tetragonal SrMgPdSi$_{2}$ (I$\bar{4}$m2) by DFT (r2SCAN) → product of resistivity and electron mean free path along the c direction 17.63 10⁻¹⁶ Ω m²